Q: What does r2SCAN+U shifted to the HSE06 gap give for Rb4U3PuO12 (I4/mmm)?
A: The long-wavelength index of refraction is 2.05, the high-frequency dielectric constant is 4.22, the real part of the complex refractive index at 589 nm is 2.12, the Δn (long-wavelength limit) is 0.003, the 589 nm birefringence is 0.005 and the V-number is 21.